Calculated properties

Hg<sub>5</sub>Al<sub>2</sub> (I4/mmm), at 2.5 GPa
functional: rSCAN
near-Fermi-level density of states (DOS, window half-width ≈ 0.2 eV): 0.347 states/eV per atom

VMnAl<sub>2</sub> (P4/mmm)
functional: PBEsol
near-Fermi-level density of states (DOS, window half-width ≈ 0.2 eV): 0.718 states/eV per atom
spin polarization near the Fermi level: 1.39 %
G<sub>Hill</sub>: 68.23 GPa
Hill Young's modulus E<sub>H</sub>: 176.3 GPa
elastic stiffness constant C<sub>11</sub>: 304.7 GPa
elastic stiffness constant C<sub>12</sub>: 36.42 GPa

Ti<sub>3</sub>TaZn<sub>2</sub>C<sub>2</sub> (P3m1)
functional: SCAN
near-Fermi-level density of states (DOS, window half-width ≈ 0.2 eV): 0.541 states/eV per atom

SrEu<sub>4</sub>Mg (P4/mmm)
functional: r2SCAN
remark: doubtful: the average over energy may be far from the value at the Fermi level itself, and can even change the other way
near-Fermi-level density of states (DOS, window half-width ≈ 0.2 eV): 1.404 states/eV per atom
spin polarization near the Fermi level: 44.90 %

NbRu (P4/nmm)
functional: LDA
near-Fermi-level density of states (DOS, window half-width ≈ 0.2 eV): 1.042 states/eV per atom

Zr<sub>3</sub>Ni<sub>2</sub>Si<sub>3</sub>Ge (Cm)
functional: PBEsol
near-Fermi-level density of states (DOS, window half-width ≈ 0.2 eV): 0.365 states/eV per atom

W<sub>5</sub>TaNi<sub>2</sub> (P-4m2)
functional: LDA
near-Fermi-level density of states (DOS, window half-width ≈ 0.2 eV): 1.171 states/eV per atom

Ti<sub>2</sub>TaCr (P4/mmm)
functional: r2SCAN
near-Fermi-level density of states (DOS, window half-width ≈ 0.2 eV): 1.349 states/eV per atom
average Fermi velocity: 3.203 10⁵ m/s

Pt7Al (Fm-3m), +3% uniaxial strain along [111]
functional: LDA
remark: doubtful: the average over energy may be far from the value at the Fermi level itself, and can even change the other way
near-Fermi-level density of states (DOS, window half-width ≈ 0.2 eV): 1.094 states/eV per atom

W (Im-3m), -2.25% uniaxial strain along [111]
functional: LDA
remark: doubtful: the pseudopotential, basis or grid may have caused an error
near-Fermi-level density of states (DOS, window half-width ≈ 0.2 eV): 0.586 states/eV per atom

ZrVW (Imma), +1.2% uniaxial strain along [001]
functional: r2SCAN
near-Fermi-level density of states (DOS, window half-width ≈ 0.2 eV): 1.199 states/eV per atom
total energy per atom referenced to zero strain: 0.782 meV/atom
stress along the uniaxial loading direction (positive for tension): 1.376 GPa

YPd2Sn2 (I4/mmm), on the lattice of YPd2Ge2
functional: r2SCAN
near-Fermi-level density of states (DOS, window half-width ≈ 0.2 eV): 0.403 states/eV per atom